DFT results

DFT-LDA run on Ru5Rh (Pmm2) finished: near-Fermi-level density of states (DOS, window half-width ≈ 0.4 eV) = 0.912 states/eV per atom
PBE+D3(BJ) run on TaTi3Se8 (P-3m1), +2.4% isotropic strain within the (0001) plane finished: near-Fermi-level density of states (DOS, window half-width ≈ 0.4 eV) = 0.391 states/eV per atom, strain energy = 10.11 meV per atom, direction-averaged in-plane stress σ_ip (positive for tension) = 3.351 GPa
DFT (PBE) run on Ta3VSe10 (Pm) finished: near-Fermi-level density of states (DOS, window half-width ≈ 0.4 eV) = 0.503 states/eV per atom
r2SCAN meta-GGA run on HfZrNb2O8 (Amm2), +2% biaxial strain parallel to (001), zero out-of-plane strain (remark: doubtful: the average over energy may be far from the value at the Fermi level itself, and can even change the other way) finished: near-Fermi-level density of states (DOS, window half-width ≈ 0.4 eV) = 0.542 states/eV per atom